* PtZrS2Se2 [Pm, no. 6], free-standing 2D crystal, 1L: r2SCAN+D3(BJ) conduction-band effective mass 0.40 m_e
* MoWSeTe3 [P21/m, no. 11]: optB88-vdW (remark: doubtful) conduction-band effective mass 0.59 m_e